Calculated properties

r²SCAN+rVV10 with HSE06 band edges predicts that Ir(111) on SrHfO3(001) (orthorhombic perovskite structure) has a Schottky barrier height for electrons of 2.68 eV.

r²SCAN+rVV10 with HSE06 band edges gives an AlInAs2(100) [zincblende (110)]/Ge4As2Te7(0001) stack a VBO (AlInAs2 − Ge4As2Te7) of -0.550 eV and a CBO (AlInAs2 − Ge4As2Te7) of 0.683 eV.

r²SCAN+rVV10 predicts that Fm-3m Pb(111) on P63/mmc Os(0001) has an interfacial work of separation of 2.54 J/m^2, a shortest film–substrate distance of 2.76 Å and a contact potential difference of -1.72 eV.

DFT (r2SCAN) gives CuGa3As2Te2 (P-4m2) a shear elastic modulus of 36 GPa and a Young's modulus of elasticity of 92 GPa.

r²SCAN+rVV10 with HSE06 band edges predicts that a SrCl2(111)/BaSnO3(100) stack has a VBO (SrCl2 − BaSnO3) of -0.918 eV and a CBO (SrCl2 − BaSnO3) of 3.14 eV.

r²SCAN+rVV10 with HSE06 band edges predicts that GaS on MoSeTe has a CBO (GaS − MoSeTe) of -0.120 eV.

r²SCAN+rVV10 predicts that Fm-3m Al(111) on Fd-3m Gd2Sn2O7(110) has a shortest film–substrate distance of 1.75 Å and an interfacial dipole shift of -0.520 eV.

r²SCAN+rVV10 predicts that BaZrN2(001) deposited on BP(100) has an interfacial work of separation of 1.31 J/m^2 and a shortest film–substrate distance of 1.37 Å.